the reaction AlHBr* → AlH* + Br* on Mo(110); harmonic transition-state theory on RPBE//rev-vdW-DF2 (remark: a bond is so stretched that an adsorbate may be little more than its pieces; no saddle, as the path falls straight to the products); log10(k_f/s⁻¹) at 200 °C: 11.8; log10(k_f/s⁻¹) at 300 °C: 12.0; log10(k_f/s⁻¹) at 400 °C: 12.1
CCH2CHC(a) → CCHCHC(a) + H(a) on the Rh(211) facet; harmonic transition-state theory on optB88-vdW//rev-vdW-DF2 (remark: the same calculation in rev-vdW-DF2 missed its lab check on barriers); log10(k_f/s⁻¹) at 200 °C: 6.8; log10(k_f/s⁻¹) at 300 °C: 8.0; log10(k_f/s⁻¹) at 400 °C: 8.7; log10 of the backward rate constant in site⁻¹ s⁻¹ at 300 °C and unit coverages: 4.5
reaction Ru(PhEt)(chd)* → Ru(chd)* + PhEt* on Ru(0001) precovered with 5.0 O per nm², 1.59 nm² cell, PhEt: ethylbenzene, chd: 1,3-cyclohexadiene; harmonic transition-state theory on RPBE//rev-vdW-DF2 (remark: DFT didn't follow the whole path; the saddle is mainly another motion than the bond's breaking; may be too fast, as any rise to the separated fragments isn't counted; the reactant is unbound in this method, so this means little); log10(k_f/s⁻¹) at 200 °C: -1.2; log10(k_f/s⁻¹) at 300 °C: 1.2; log10(k_f/s⁻¹) at 400 °C: 3.0